Compound	Space group	System	Functional	Remark	Result
Sr₂SiO₄	I4/mmm	-	AM05	doubtful	direction-averaged hole mass m_h (harmonic mean) 1.153 m0
NaCuC₂	P4/mmm	-	r2SCAN	-	direction-averaged hole mass m_h (harmonic mean) 1.606 m0
SrAg₂Te₂	I4/mmm	-	PBEsol	-	direction-averaged hole mass m_h (harmonic mean) 0.400 m0; arithmetic mean of the Voigt and Reuss shear moduli 15.80 GPa; Young's modulus (Voigt–Reuss–Hill average) 42.87 GPa; stiffness matrix element C11 85.52 GPa; stiffness matrix element C12 24.19 GPa
W₂Mo₃S₉Se	Cm	two-dimensional crystal, 2 layers	rVV10	-	direction-averaged hole mass m_h (harmonic mean) 1.000 m0
Ge4N4SO	Cm	-	AK13	doubtful	direction-averaged hole mass m_h (harmonic mean) 2.097 m0
AgCd₂AlS₄	I-42m	-	r2SCAN-L	-	direction-averaged hole mass m_h (harmonic mean) 1.368 m0
Ta₄Ru₂NiPdSn₄	I-4	-	HSE12s	doubtful	direction-averaged hole mass m_h (harmonic mean) 0.584 m0
Zn₂GeTe₄	I-42m	-	r2SCAN	-	direction-averaged hole mass m_h (harmonic mean) 0.356 m0